DFT results

[scalar-relativistic CCSD(T)] Ni–Sb pair (neutral atoms, isolated), unrestricted formalism, lowest electronic state obtained (remark: unlike r2SCAN's): number of spin-up minus spin-down electrons with the atoms 2 Å apart = 3